Computed values

According to r²SCAN, Bi2MnTi6 (space group P-62m, no. 189) has a Ti 3d orbital occupancy per atom of 3.0, an occupied Ti 3d band centre relative to EF of -1.46 eV, a Mn 3d orbital occupancy per atom of 5.8, an occupied Mn 3d band centre relative to EF of -2.48 eV, a Bi 6s orbital occupancy per atom of 1.6 and an occupied Bi 6s band centre relative to EF of -11.98 eV.

At the r²SCAN level, GaZnAu (space group F-43m, no. 216) shows an Au 5d orbital occupancy per atom of 9.6, an occupied Au 5d band centre relative to EF of -5.47 eV, a Zn 3d orbital occupancy per atom of 10, an occupied Zn 3d band centre relative to EF of -7.50 eV, a Ga 4s orbital occupancy per atom of 1.5 and an occupied Ga 4s band centre relative to EF of -6.24 eV.